DFT results

Within r2SCAN, Y2Cu7Ga3 (P2/m) is found to have a L* (CIELAB colour) of 75, a CIELAB a* of 12, a b* (CIELAB color) of 7 and a chroma in the CIE L*a*b* colour space of 14. AgAlSe2 (R-3m) was studied in r2SCAN, where its me* equals 0.18 m₀. Within r2SCAN, Sc6CO2N2 (C2/m) is found to have a principal EFG component Vzz at the N site of 0.84 ×10²¹ V/m², a η of the EFG at N of 0.22, an absolute value of the nuclear quadrupole coupling constant of nitrogen of 0.414 MHz and a maximum nitrogen nuclear quadrupole resonance (NQR) frequency of 0.334 MHz. Within r2SCAN, CuPtO3 (Cmmm) (remark: elastically unstable) is found to have a D_calc of 9.45 g/cm3. Ti3NbGa2C2 (P3m1) was studied in r2SCAN, where its small-sphere absorption in water over the 400–700 nm range equals 12 μm²/μm³ and its small-sphere absorption in water over the 700–1350 nm range equals 5.0 μm²/μm³. TiCuGa2 (P4/mmm) was studied in r2SCAN, where its L* (CIELAB colour) equals 75, its CIELAB a* equals -4, its b* (CIELAB color) equals 0.00 and its chroma in the CIE L*a*b* colour space equals 4. YIrF6 (R-3) was studied in r2SCAN shifted to the HSE06 gap + SOC, where its long-wavelength refractive index equals 1.56, its electronic contribution to the dielectric constant equals 2.44, its optical constant n at 589 nm equals 1.58, its optical anisotropy Δn in the long-wavelength limit equals 0.019, its Δn at 589 nm equals 0.020 and its Abbe's number equals 64. Within r2SCAN shifted to the HSE06 gap, RbSi3BO8 (C2) is found to have a lowest photon energy with direct absorption coefficient α_dir ≥ 1 μm⁻¹ of 8.31 eV, a computed absorption edge offset above Eg of 1.27 eV, a lowest photon energy with direct absorption coefficient α_dir ≥ 10 μm⁻¹ of 9.23 eV, a direct contribution to the absorption coefficient at 589 nm of 0.00 per μm and an ideal solar cell efficiency η (thickness L = 0.5 μm, direct absorption) of 0.0 %.